First-principles data

At the DFT-HSE06 level, the point defect S_O in α-quartz silicon dioxide (charge +1, spin 1/2, about C1 symmetry, nucleus: O with 2 Si at 1.58 to 1.63 Å, 3.01 Å from the atom with the most spin) shows a Np↑ − Np↓ in the atom's PAW sphere of 0.025 electrons.